DFT results

compound	space group	system	theory	calculated bandgap energy [eV]	measured
NbMo3S2Se6	P-6m2	-	HSE06+D3(BJ)	0.00	-
Al6Si5	R-3c, rhombohedral	on the lattice of Al6Ge5	LMBJ	0.78	-
BaSr2O3	Immm	Imm2 order	r²SCAN	2.94	-
Sc2Se3	Fddd	-1.5% uniaxial strain along [001]	HSE12s	1.45	unstrained Sc2Se3 (Fddd): band gap 2.13 eV